Computed values

Ba2Y(CO3)2F3 in Pbcn, #60 by r²SCAN => vibrational free energy (50 K) 82 meV/atom, vibrational free energy (100 K) 80 meV/atom, vibrational free energy (200 K) 68 meV/atom, vibrational free energy (298 K) 49 meV/atom, vibrational free energy (600 K) -43 meV/atom, vibrational free energy (1000 K) -217 meV/atom
Ti3Pt4Sb4 in I-42m by r²SCAN => vibrational free energy (50 K) 30 meV/atom, vibrational free energy (100 K) 26 meV/atom, vibrational free energy (200 K) 6 meV/atom, vibrational free energy (298 K) -24 meV/atom, vibrational free energy (600 K) -160 meV/atom, vibrational free energy (1000 K) -400 meV/atom
AgNb2F12 in P-1, #2 by r2SCAN+rVV10 => vibrational free energy (50 K) 53 meV/atom, vibrational free energy (100 K) 49 meV/atom, vibrational free energy (200 K) 34 meV/atom, vibrational free energy (298 K) 9 meV/atom, vibrational free energy (600 K) -103 meV/atom, vibrational free energy (1000 K) -309 meV/atom
SCl2 in P212121, #19 by r2SCAN+rVV10 => vibrational free energy (50 K) 34 meV/atom, vibrational free energy (100 K) 28 meV/atom, vibrational free energy (200 K) 5 meV/atom, vibrational free energy (298 K) -29 meV/atom, vibrational free energy (600 K) -173 meV/atom, vibrational free energy (1000 K) -423 meV/atom
Mg2GaSbO6 in R3 by r²SCAN => vibrational free energy (50 K) 74 meV/atom, vibrational free energy (100 K) 73 meV/atom, vibrational free energy (200 K) 68 meV/atom, vibrational free energy (298 K) 55 meV/atom, vibrational free energy (600 K) -17 meV/atom, vibrational free energy (1000 K) -168 meV/atom
Ba5SrTe6 in C2/m by r2SCAN+rVV10 => vibrational free energy (50 K) 14 meV/atom, vibrational free energy (100 K) 5 meV/atom, vibrational free energy (200 K) -28 meV/atom, vibrational free energy (298 K) -73 meV/atom, vibrational free energy (600 K) -257 meV/atom, vibrational free energy (1000 K) -561 meV/atom
ordered Sn0.125Ge0.875 in P-43m, #215 by r²SCAN => vibrational free energy (50 K) 33 meV/atom, vibrational free energy (100 K) 29 meV/atom, vibrational free energy (200 K) 10 meV/atom, vibrational free energy (298 K) -19 meV/atom, vibrational free energy (600 K) -152 meV/atom, vibrational free energy (1000 K) -386 meV/atom
FrCaBO3 in P213, #198 by r²SCAN => vibrational free energy (50 K) 76 meV/atom, vibrational free energy (100 K) 72 meV/atom, vibrational free energy (200 K) 57 meV/atom, vibrational free energy (298 K) 34 meV/atom, vibrational free energy (600 K) -69 meV/atom, vibrational free energy (1000 K) -259 meV/atom
C8H10Mn3N8O10 in P21/c, #14 by r2SCAN+rVV10 => vibrational free energy (50 K) 168 meV/atom, vibrational free energy (100 K) 167 meV/atom, vibrational free energy (200 K) 160 meV/atom, vibrational free energy (298 K) 149 meV/atom, vibrational free energy (600 K) 90 meV/atom, vibrational free energy (1000 K) -31 meV/atom
K2CaMgSb2 in P-4m2, #115 by r2SCAN+rVV10 => vibrational free energy (50 K) 22 meV/atom, vibrational free energy (100 K) 16 meV/atom, vibrational free energy (200 K) -10 meV/atom, vibrational free energy (298 K) -47 meV/atom, vibrational free energy (600 K) -205 meV/atom, vibrational free energy (1000 K) -474 meV/atom
MoAl3 in C2/m by r²SCAN => vibrational free energy (50 K) 50 meV/atom, vibrational free energy (100 K) 49 meV/atom, vibrational free energy (200 K) 40 meV/atom, vibrational free energy (298 K) 22 meV/atom, vibrational free energy (600 K) -73 meV/atom, vibrational free energy (1000 K) -257 meV/atom
Ba3Sr4O7 in Immm, #71 by r²SCAN => vibrational free energy (50 K) 35 meV/atom, vibrational free energy (100 K) 31 meV/atom, vibrational free energy (200 K) 14 meV/atom, vibrational free energy (298 K) -14 meV/atom, vibrational free energy (600 K) -142 meV/atom, vibrational free energy (1000 K) -371 meV/atom
SrCuBi in P63/mmc by r2SCAN+rVV10 => vibrational free energy (50 K) 18 meV/atom, vibrational free energy (100 K) 10 meV/atom, vibrational free energy (200 K) -19 meV/atom, vibrational free energy (298 K) -61 meV/atom, vibrational free energy (600 K) -232 meV/atom, vibrational free energy (1000 K) -520 meV/atom
MnSO4 in Pmn21, #31 by r2SCAN+U => vibrational free energy (50 K) 90 meV/atom, vibrational free energy (100 K) 88 meV/atom, vibrational free energy (200 K) 79 meV/atom, vibrational free energy (298 K) 63 meV/atom, vibrational free energy (600 K) -16 meV/atom, vibrational free energy (1000 K) -173 meV/atom
TaVO5 in P21/c, #14 by r²SCAN => vibrational free energy (50 K) 72 meV/atom, vibrational free energy (100 K) 70 meV/atom, vibrational free energy (200 K) 59 meV/atom, vibrational free energy (298 K) 42 meV/atom, vibrational free energy (600 K) -47 meV/atom, vibrational free energy (1000 K) -220 meV/atom
HfCoAs in Pnma, #62 by r²SCAN => vibrational free energy (50 K) 33 meV/atom, vibrational free energy (100 K) 30 meV/atom, vibrational free energy (200 K) 14 meV/atom, vibrational free energy (298 K) -14 meV/atom, vibrational free energy (600 K) -140 meV/atom, vibrational free energy (1000 K) -368 meV/atom
ordered Mg0.5Cd0.5PuO4 in Cmmm, #65 by r²SCAN => vibrational free energy (50 K) 58 meV/atom, vibrational free energy (100 K) 56 meV/atom, vibrational free energy (200 K) 45 meV/atom, vibrational free energy (298 K) 27 meV/atom, vibrational free energy (600 K) -69 meV/atom, vibrational free energy (1000 K) -252 meV/atom
BaVS3 in Cc, #9 by r²SCAN => vibrational free energy (50 K) 37 meV/atom, vibrational free energy (100 K) 32 meV/atom, vibrational free energy (200 K) 14 meV/atom, vibrational free energy (298 K) -15 meV/atom, vibrational free energy (600 K) -146 meV/atom, vibrational free energy (1000 K) -377 meV/atom
V2(SO4)3 in C2/c, #15 by r2SCAN+U => vibrational free energy (50 K) 97 meV/atom, vibrational free energy (100 K) 96 meV/atom, vibrational free energy (200 K) 88 meV/atom, vibrational free energy (298 K) 75 meV/atom, vibrational free energy (600 K) 4 meV/atom, vibrational free energy (1000 K) -140 meV/atom
C3H3N3O2 in P21/c, #14 by r2SCAN+rVV10 => vibrational free energy (50 K) 186 meV/atom, vibrational free energy (100 K) 185 meV/atom, vibrational free energy (200 K) 178 meV/atom, vibrational free energy (298 K) 168 meV/atom, vibrational free energy (600 K) 117 meV/atom, vibrational free energy (1000 K) 11 meV/atom
DyCo2Si2 in I4/mmm, #139 by r²SCAN => vibrational free energy (50 K) 48 meV/atom, vibrational free energy (100 K) 46 meV/atom, vibrational free energy (200 K) 34 meV/atom, vibrational free energy (298 K) 13 meV/atom, vibrational free energy (600 K) -90 meV/atom, vibrational free energy (1000 K) -285 meV/atom
Sr2Mg(BO3)2 in C2/m by r²SCAN => vibrational free energy (50 K) 89 meV/atom, vibrational free energy (100 K) 88 meV/atom, vibrational free energy (200 K) 79 meV/atom, vibrational free energy (298 K) 65 meV/atom, vibrational free energy (600 K) -13 meV/atom, vibrational free energy (1000 K) -167 meV/atom
KPd2F5 in Pnma, #62 by r²SCAN => vibrational free energy (50 K) 43 meV/atom, vibrational free energy (100 K) 39 meV/atom, vibrational free energy (200 K) 23 meV/atom, vibrational free energy (298 K) -4 meV/atom, vibrational free energy (600 K) -124 meV/atom, vibrational free energy (1000 K) -342 meV/atom
pyrochlore Ca2Ru2O7 by r²SCAN => vibrational free energy (50 K) 64 meV/atom, vibrational free energy (100 K) 63 meV/atom, vibrational free energy (200 K) 55 meV/atom, vibrational free energy (298 K) 39 meV/atom, vibrational free energy (600 K) -47 meV/atom, vibrational free energy (1000 K) -216 meV/atom
double perovskite NaGdMgWO6 by r²SCAN => vibrational free energy (50 K) 65 meV/atom, vibrational free energy (100 K) 64 meV/atom, vibrational free energy (200 K) 55 meV/atom, vibrational free energy (298 K) 38 meV/atom, vibrational free energy (600 K) -50 meV/atom, vibrational free energy (1000 K) -222 meV/atom
BaCaMg2Ge2 in P-3m1 by r²SCAN => vibrational free energy (50 K) 27 meV/atom, vibrational free energy (100 K) 22 meV/atom, vibrational free energy (200 K) -1 meV/atom, vibrational free energy (298 K) -34 meV/atom, vibrational free energy (600 K) -181 meV/atom, vibrational free energy (1000 K) -435 meV/atom
EuPdP in P63/mmc, #194 by r²SCAN => vibrational free energy (50 K) 27 meV/atom, vibrational free energy (100 K) 22 meV/atom, vibrational free energy (200 K) -1 meV/atom, vibrational free energy (298 K) -34 meV/atom, vibrational free energy (600 K) -181 meV/atom, vibrational free energy (1000 K) -435 meV/atom
La3ZrSb5 in P63/mcm, #193 by r2SCAN+rVV10 => vibrational free energy (50 K) 20 meV/atom, vibrational free energy (100 K) 13 meV/atom, vibrational free energy (200 K) -13 meV/atom, vibrational free energy (298 K) -52 meV/atom, vibrational free energy (600 K) -215 meV/atom, vibrational free energy (1000 K) -491 meV/atom
Cs3AlGe2O7 in C2/c, #15 by r²SCAN => vibrational free energy (50 K) 61 meV/atom, vibrational free energy (100 K) 57 meV/atom, vibrational free energy (200 K) 40 meV/atom, vibrational free energy (298 K) 16 meV/atom, vibrational free energy (600 K) -96 meV/atom, vibrational free energy (1000 K) -300 meV/atom
La3Ni2B2N3 in I4/mmm, #139 by r²SCAN => vibrational free energy (50 K) 55 meV/atom, vibrational free energy (100 K) 53 meV/atom, vibrational free energy (200 K) 41 meV/atom, vibrational free energy (298 K) 21 meV/atom, vibrational free energy (600 K) -81 meV/atom, vibrational free energy (1000 K) -272 meV/atom
Cs2B12Cl12 in R-3, #148 by r²SCAN => vibrational free energy (50 K) 79 meV/atom, vibrational free energy (100 K) 76 meV/atom, vibrational free energy (200 K) 61 meV/atom, vibrational free energy (298 K) 40 meV/atom, vibrational free energy (600 K) -58 meV/atom, vibrational free energy (1000 K) -241 meV/atom
V4O7 in P-1, #2 by r2SCAN+U => vibrational free energy (50 K) 72 meV/atom, vibrational free energy (100 K) 71 meV/atom, vibrational free energy (200 K) 65 meV/atom, vibrational free energy (298 K) 53 meV/atom, vibrational free energy (600 K) -21 meV/atom, vibrational free energy (1000 K) -174 meV/atom